DFT results

compound  symmetry  method  result
lanthanum aluminum germanide LaAl₃Ge₃  No. 148  DFT (r2SCAN)  real part of the dielectric function at 633 nm 16; Im(ε) at 633 nm 15
nickel metavanadate  No. 136  r2SCAN+U  Vzz at the Ni nucleus -1.02 ×10²¹ V/m²; EFG asymmetry (Ni) 0.87; Ni quadrupolar coupling magnitude 3.98 MHz; highest Ni NQR frequency 2.23 MHz; Vzz at the V nucleus 3.07 ×10²¹ V/m²; EFG asymmetry (V) 0.45